{"formula": "w-GaN", "case": "uniform switching path through layered-hexagonal, (0001) film, ε_biax = +1%", "xc": "HSE06 on r2SCAN+rVV10 geometries", "remark": "not checked against measurements", "energy barrier for polarization reversal [meV per formula unit]": 536.4}
{"formula": "polar orthorhombic (Pca21) HfO2 with Ti on 6.25% of the cation sites", "case": "(001) film at -3% biaxial strain, one quasi-random Hf30Ti2O64 cell, uniform polarization reversal with oxygen crossing the cation planes, through Pbcm", "xc": "PBEsol", "remark": "not checked against measurements", "energy barrier for polarization reversal [meV per formula unit]": 107.7, "energy difference between the reversed and initial states at fixed dopant positions [meV per formula unit]": 0.1, "spontaneous polarization Ps (half the switched charge along c) [μC/cm2]": 65.5}
{"formula": "polar orthorhombic (Pca21) HfO2 with Al on 6.25% of the cation sites and compensating vacancies on 1.56% of the O sites", "case": "(001) film at -3% biaxial strain, one quasi-random Hf30Al2O63 cell, uniform polarization reversal with the polar and spacer layers swapping roles", "xc": "HSE06 on r2SCAN+rVV10 geometries", "remark": "not checked against measurements", "energy barrier for polarization reversal [meV per formula unit]": 67.1}
{"formula": "polar orthorhombic HfO₂ (space group Pca2_1) with 12.5% of the cations replaced by La and 6.25% of the anions replaced by F", "case": "zero stress, single Hf₂₈La₄O₆₀F₄ SQS cell, homogeneous polarization switching with polar and spacer layers interchanged", "xc": "LDA", "remark": "not checked against measurements; the band's highest image may be no saddle; another path to the same state is lower", "energy barrier for polarization reversal [meV per formula unit]": 136.6}
{"formula": "polar Pca2₁ phase of Hf₀.₅Zr₀.₅O₂ with 3.12 cat.% Mg and compensating vacancies on 1.56% of O sites", "case": "biaxially strained (-2%) (111) film, single Zr₁₆Hf₁₅MgO₆₃ SQS, coherent polarization reversal, O-crossing path through Pbcm (cation planes traversed)", "xc": "PBEsol", "remark": "not checked against measurements", "energy barrier for polarization reversal [meV per formula unit]": 134.3, "energy difference between the reversed and initial states at fixed dopant positions [meV per formula unit]": 1.5, "spontaneous polarization Ps (half the switched charge along c) [μC/cm2]": 64.8}
{"formula": "wz-Al₀.₆₇Sc₀.₃₃N with a cation-site Y concentration of 16.7%", "case": "stress-free, one Al₂₄Sc₁₆Y₈N₄₈ SQS, most favourable unconstrained ferroelectric reversal path identified in a cell of 48 f.u.", "xc": "HSE06 on r2SCAN+rVV10 geometries", "remark": "not checked against measurements", "energy barrier for polarization reversal [meV per formula unit]": 40.0}
{"formula": "polar Pca2₁ phase of HfO₂ with 3.12 cat.% Ca and compensating vacancies on 1.56% of O sites", "case": "fully relaxed, one Hf₃₁CaO₆₃ SQS, uniform switching through the tetragonal P4_2/nmc structure", "xc": "r2SCAN+rVV10", "remark": "not checked against measurements", "energy barrier for polarization reversal [meV per formula unit]": 65.6, "energy difference between the reversed and initial states at fixed dopant positions [meV per formula unit]": 17.1, "spontaneous polarization Ps (half the switched charge along c) [μC/cm2]": 49.4}
{"formula": "wurtzite Al0.67Sc0.33N with Ga on 50% of the cation sites", "case": "stress-free, one quasi-random Ga24Sc16Al8N48 cell, uniform polarization reversal through the layered hexagonal structure", "xc": "HSE06 on r2SCAN+rVV10 geometries", "remark": "not checked against measurements", "energy barrier for polarization reversal [meV per formula unit]": 188.8}